When stannite Cu2CdSiTe4 is calculated with HSEsol (remark: without LO-TO splitting), the highest Γ-point phonon frequency is 376 1/cm. We ran r2SCAN on La4B2N5 (space group C2/m, #12) and found that its transparency bandwidth above the lowest plasmon energy is 0.04 eV, its spectral width of the hyperbolic region is 0.51 eV, its C* (CIE L*C*h) is 3, its L* value is 56, its redness (a*) is -1 and its b* is -2. We ran r²SCAN+U on ilmenite-type sodium manganese trichloride and found that its thermal-conductivity-weighted median phonon mean free path Λ_50 at 300 K (Boltzmann transport, r2SCAN with Hubbard U) is 11.5 nm and its r2SCAN+U BTE 4ph share of heat-carrying phonon scattering at T = 300 K is 11.0 %. When ordered Hg0.5Zn0.5Se0.5S0.5 (space group R3m, #160) is calculated with r2SCAN, the theoretical band gap E_g is 0.61 eV.